With r2SCAN meta-GGA, we obtain for the (001) surface of BaGa2Si2 in I4/mmm an electron work function of 1.58 eV.
With r²SCAN+rVV10, we obtain for the (001) surface plane of CsPdSi in #12 an electron work function of 1.73 eV.
Calculations on the (0001) surface plane of β-Ta2N with r2SCAN meta-GGA yield an electron work function of 4.85 eV.
Calculations on the (001) surface plane of YTiSi in #129 with DFT (PBE) yield an electron work function of 2.85 eV.
With DFT (PBE), we obtain for the (105) surface plane of Ir2SiB2 in #139 an electron work function of 5.02 eV.
Calculations on the (110) surface of ThGa in Pnma with DFT (PBE) yield an electron work function of 3.52 eV.
Calculations on the (201) surface of Hf3P2 in Pnma with r2SCAN meta-GGA yield an electron work function of 3.76 eV.
With DFT (PBE), we obtain for the (10-11) surface of AlB2-type ZrB2 in P6/mmm an electron work function of 4.08 eV. In the lab, ZrB2 (P6/mmm) shows a work function of 3.6 eV (thermionic emission).
Calculations on the (211) surface of RhZn in Pm-3m with r2SCAN meta-GGA yield an electron work function of 4.60 eV.
With r2SCAN meta-GGA, we obtain for the (001) surface of HfGaSb in I4/mmm an electron work function of 4.86 eV.
With r2SCAN meta-GGA, we obtain for the (110) surface of LaAlSi in I41md an electron work function of 3.52 eV.
Calculations on the (100) surface plane of ThNi3Al2 in #65 (spin-restricted) with r²SCAN+rVV10 yield an electron work function of 3.88 eV.
With DFT (PBE), we obtain for the (10-10) surface plane of CeB2 in #191 an electron work function of 2.20 eV.
With r2SCAN meta-GGA, we obtain for the (111) surface plane of Y2NiRh in #225 (spin-restricted) an electron work function of 3.05 eV.
With DFT (PBE), we obtain for the (111) surface plane of LuIr3 in #221 an electron work function of 4.14 eV.
With DFT (PBE), we obtain for the (0001) surface plane of Th5Sn3 in #193 an electron work function of 3.04 eV.